Computed values

formula  symmetry  system  theory  remark  result
Sr2CuSi2O7  P-421m  -  HSE06  -  calculated gap between filled and empty levels 3.712 eV; largest spin moment on one atom 0.786 μB
RbNaS  #129  Pt atom occupying a Na lattice site (PtNa), site fraction 1/8  HSE06  -  calculated gap between filled and empty levels 1.445 eV; net spin moment of the cell 1 μB; largest spin moment on one atom 0.568 μB
Cs6Na2Pb7Sb  Cm  middle pair  r²SCAN+rVV10  -  calculated gap between filled and empty levels 0.165 eV
SnS₂  #141  Rh atom occupying a Sn lattice site (RhSn), site fraction 1/8  DD-RSH-CAM  -  calculated gap between filled and empty levels 0.000 eV; net spin moment of the cell 0.996 μB; largest spin moment on one atom 0.145 μB
Cd6SeTe5  C2  Cl substituting for Te (site 2 of 3), 1 in 15  PBEsol  -  calculated gap between filled and empty levels 0.000 eV
In₃GaAs₄  #115  Ge atom occupying an In lattice site (GeIn) (site 3 of 3), site fraction 1/12  HSE06  -  calculated gap between filled and empty levels 0.000 eV
AgFeZr2F11  C2/m  Lu substituting for Zr, 1 in 4  MN15  -  calculated gap between filled and empty levels 1.507 eV; net spin moment of the cell 9 μB; largest spin moment on one atom 4.119 μB
Cd3S2Te  P3m1  neutral S vacancy (site 1 of 2), 24-atom cell  LDA  -  calculated gap between filled and empty levels 0.179 eV
Sb4Te3  R-3m  Se substituting for Te (3-fold site), 1 in 12  HSE06  -  calculated gap between filled and empty levels 0.044 eV
Sr₂Sb  #139  Pb atom occupying a Sb lattice site (PbSb), site fraction 1/10  N12  -  calculated gap between filled and empty levels 0.000 eV
ScTaS₄  #10  As atom occupying a S lattice site (AsS) (next to 2 Sc and 1 Ta), site fraction 1/16  LDA  -  calculated gap between filled and empty levels 0.000 eV
Al₃P₂As  #156  neutral As monovacancy (VAs), supercell size: 24 atoms  HSE06  -  calculated gap between filled and empty levels 0.000 eV
LaAuS₂  #7  As atom occupying a S lattice site (AsS) (next to 2 Au), site fraction 1/16  optB88-vdW  -  calculated gap between filled and empty levels 0.418 eV
2H-MoS₂  #194  Co atom occupying a Mo lattice site (CoMo), site fraction 1/8  HSE06  -  calculated gap between filled and empty levels 0.042 eV; largest spin moment on one atom 1.848 μB
pyrite-type PdN₂  -  F atom occupying a N lattice site (FN), site fraction 1/32  r²SCAN+D3(BJ)  doubtful: the moment doesn't fit the electron count, so bands are partly filled on this k-mesh  calculated gap between filled and empty levels 0.000 eV
Nb₂AsP  #5  Pb atom occupying a P lattice site (PbP) (site 2 of 2), site fraction 1/9  HSE06  -  calculated gap between filled and empty levels 0.000 eV
Rb₅NaO₂Te  #123  neutral Te antisite on the Na site (TeNa), supercell size: 36 atoms  HSE06  -  calculated gap between filled and empty levels 1.063 eV; net spin moment of the cell 1 μB; largest spin moment on one atom 0.267 μB
MgAg2SnSe4  I-42m  -  HISS  -  calculated gap between filled and empty levels 1.547 eV
InAlN₂  #6  C atom occupying a N lattice site (CN) (site 3 of 8), site fraction 1/16  DD-PBE0  -  calculated gap between filled and empty levels 1.082 eV; net spin moment of the cell 1 μB; largest spin moment on one atom 0.295 μB
cubic double perovskite Sr₂AlNbO₆  -  Ta atom occupying a Sr lattice site (TaSr), site fraction 1/8  PBE0  -  calculated gap between filled and empty levels 2.521 eV; net spin moment of the cell 1 μB; largest spin moment on one atom 0.660 μB
Ge11Si  R3  -  AM05  -  calculated gap between filled and empty levels 0.000 eV
YGe2NbO8  I-4m2  Bi substituting for Ge (site 1 of 2), 1 in 6  PBE0  -  calculated gap between filled and empty levels 0.000 eV
AgIn3P2Te2  P-4m2  Ge substituting for In (next to 2 P and 2 Te), 1 in 12  SOGGA  -  calculated gap between filled and empty levels 0.000 eV
Ga₄P₂AsSb  #17  N atom occupying a P lattice site (NP) (site 1 of 2), site fraction 1/8  HISS  -  calculated gap between filled and empty levels 0.700 eV